{"compound": "Al2GaN3", "space_group": "I4/mmm", "system": "C substituting for N (next to 2 Al and 4 Ga), 1 in 15", "method": "MACE-MPA-0+D3(BJ) (machine-learned potential)", "ΔE_sub [eV]": 2.85}
{"compound": "monoclinic Hf₂VTiSi₄", "space_group": "Pm", "system": "W substituting for vanadium, substitution level 1/4", "method": "r²SCAN", "remark": "doubtful: it includes the strain energy of another functional's geometry", "ΔE_sub [eV]": 0.79}
{"compound": "rhombohedral WMoS₃Se", "space_group": "R3m", "system": "As substituting for Se, biaxially strained by -1.5% in the ordered crystal's own (0001) plane, 1 out of 4", "method": "rSCAN", "remark": "doubtful: it includes the strain energy of another functional's geometry", "ΔE_sub [eV]": 1.69}
{"compound": "FePtNi6", "space_group": "Fm-3m", "system": "Co substituting for Pt, 1 in 4", "method": "PBEsol", "ΔE_sub [eV]": 0.25}
{"compound": "In2Al2N3P", "space_group": "Cm", "system": "S substituting for N (next to 2 Al), 1 in 12", "method": "PBE", "remark": "doubtful: it includes the strain energy of another functional's geometry", "ΔE_sub [eV]": 0.09}
{"compound": "trigonal GaAs", "space_group": "P-3m1", "system": "Sn substituting for Ga, substitution level 1/18", "method": "PBE", "ΔE_sub [eV]": 0.11}
{"compound": "ScCu2GaO4", "space_group": "P-3m1", "system": "Hg substituting for Ga, 1 in 4", "method": "r²SCAN", "ΔE_sub [eV]": 4.85}
{"compound": "monoclinic Ga₂Al₃Sb₅", "space_group": "Cm", "system": "Sn substituting for Sb (site 1 of 5), substitution level 1/15", "method": "r²SCAN", "remark": "doubtful", "ΔE_sub [eV]": 0.91}
{"compound": "trigonal SnSi₄C₅", "space_group": "P3m1", "system": "Bi substituting for Sn, substitution level 1/4", "method": "SevenNet-l3i5 (machine-learned potential)", "ΔE_sub [eV]": 2.04}
{"compound": "alpha-CdIn₂Se₄", "system": "Au substituting for Cd, substitution level 1/4", "method": "rSCAN", "remark": "doubtful: it includes the strain energy of another functional's geometry", "ΔE_sub [eV]": 2.41}
{"compound": "stannite Cu₂ZnSnS₄", "system": "Bi substituting for Sn, substitution level 1/4", "method": "PBEsol", "remark": "doubtful: it includes the strain energy of another functional's geometry", "ΔE_sub [eV]": 1.15}
{"compound": "In3Ga2Al3N8", "space_group": "P3m1", "system": "Si substituting for Ga (site 2 of 2), 1 in 6", "method": "optB86b-vdW", "remark": "doubtful: it includes the strain energy of another functional's geometry", "ΔE_sub [eV]": -0.43}
{"compound": "Pd4GeSi", "space_group": "P-6", "system": "Zn substituting for Ge (site 3 of 3), 1 in 6", "method": "PET-OMAD-S (machine-learned potential)", "ΔE_sub [eV]": 0.30}
{"compound": "2H-MoTe₂", "space_group": "P6₃/mmc", "system": "Cl substituting for Te, substitution level 1/16", "method": "WC", "remark": "doubtful: it includes the strain energy of another functional's geometry", "ΔE_sub [eV]": 0.01}
{"compound": "rhombohedral LiScS₂", "space_group": "R-3m", "system": "Cl substituting for S, substitution level 1/14", "method": "MACE-MPA-0 (machine-learned potential)", "ΔE_sub [eV]": -0.35}
{"compound": "orthorhombic ZrMoS₄", "space_group": "Pmmn", "system": "Hf substituting for Zr, substitution level 1/4", "method": "PET-MAD-S 1.6 (machine-learned potential)", "remark": "doubtful: it includes the strain energy of another functional's geometry", "ΔE_sub [eV]": 0.02}
{"compound": "Si3CSn2", "space_group": "P3m1", "system": "In substituting for Si (next to 1 Si and 3 Sn), 1 in 12", "method": "LAK", "remark": "doubtful: it includes the strain energy of another functional's geometry", "ΔE_sub [eV]": 0.85}
{"compound": "ullmannite-type PdSbSe", "system": "P substituting for Se, substitution level 1/8", "method": "PET-OMAD-S (machine-learned potential)", "ΔE_sub [eV]": 0.29}
{"compound": "rhombohedral In₇PAs₆", "space_group": "R3", "system": "Pb substituting for In (site 1 of 3), substitution level 1/14", "method": "SevenNet-0 (machine-learned potential)", "ΔE_sub [eV]": 0.61}
{"compound": "trigonal TiSnS₄", "space_group": "P3m1", "system": "In substituting for Sn, substitution level 1/4", "method": "LDA", "remark": "doubtful: it includes the strain energy of another functional's geometry", "ΔE_sub [eV]": 0.61}
{"compound": "monoclinic Al₂PAs", "space_group": "Cm", "system": "Ge substituting for As (site 2 of 2), substitution level 1/12", "method": "r²SCAN", "remark": "doubtful: it includes the strain energy of another functional's geometry", "ΔE_sub [eV]": 2.37}
{"compound": "orthorhombic Sn₂SSe", "space_group": "Pmn2₁", "system": "Cl substituting for S, substitution level 1/8", "method": "r2SCAN+rVV10", "ΔE_sub [eV]": 0.23}
{"compound": "orthorhombic Ta₂NbSi₆", "space_group": "C222", "system": "vanadium substituting for Nb, substitution level 1/4", "method": "PBE", "ΔE_sub [eV]": 0.44}
{"compound": "tetragonal Pb₂ZnO₃", "space_group": "P4mm", "system": "Al substituting for Zn (site 1 of 2), substitution level 1/4", "method": "optB88-vdW", "remark": "doubtful: it includes the strain energy of another functional's geometry", "ΔE_sub [eV]": -1.47}